According to r²SCAN, platinum substituting for silicon (Pt_{Si}) in zircon (ZrSiO4) has a shortest Pt–O bond length, q = -2 of 1.98 Å, an off-center displacement of Pt (charge state -2) of 0.00 Å, a shortest Pt–O bond length, q = -3 of 1.95 Å, an off-center displacement of Pt (charge state -3) of 0.89 Å, a shortest Pt–O bond length, q = -4 of 1.96 Å and an off-center displacement of Pt (charge state -4) of 0.90 Å.
At the HSE level, platinum substituting for beryllium (Pt_{Be}) in wurtzite BeO shows a shortest Pt–O bond length, q = -1 of 2.07 Å, an off-center displacement of Pt (charge state -1) of 0.09 Å, a shortest Pt–O bond length, q = -2 of 1.99 Å, an off-center displacement of Pt (charge state -2) of 0.46 Å, a shortest Pt–Be bond length, q = -4 of 2.17 Å and an off-center displacement of Pt (charge state -4) of 0.09 Å.
According to r²SCAN, a platinum interstitial defect (Pt_{i}) in α-Ga2O3 has a shortest Pt–O bond length, q = +3 of 2.03 Å, a shortest Pt–O bond length, q = +2 of 2.01 Å and a shortest Pt–O bond length, q = 0 of 1.96 Å.
At the r²SCAN level, platinum substituting for barium (Pt_{Ba}) in rhombohedral BaTiO3 (remark: this charge state isn't settled) shows a shortest Pt–O bond length, q = +6 of 1.94 Å, an off-center displacement of Pt (charge state +6) of 1.02 Å, a shortest Pt–O bond length, q = +5 of 1.96 Å, an off-center displacement of Pt (charge state +5) of 1.01 Å, a shortest Pt–O bond length, q = +2 of 1.90 Å and an off-center displacement of Pt (charge state +2) of 0.99 Å.
At the DD-RSH-CAM level, platinum substituting for aluminum (Pt_{Al}) in normal spinel MgAl2O4 (remark: this charge state isn't settled) shows a shortest Pt–O bond length, q = +3 of 1.89 Å, an off-center displacement of Pt (charge state +3) of 0.05 Å, a shortest Pt–O bond length, q = +2 of 1.92 Å, an off-center displacement of Pt (charge state +2) of 0.00 Å, a shortest Pt–O bond length, q = +1 of 1.98 Å and an off-center displacement of Pt (charge state +1) of 0.01 Å.